PET-OMAD-S (machine-learned potential) run on Sr2Cu2SnGe3 in Amm2 finished: mean atomic volume = 21.3 Å^3/atom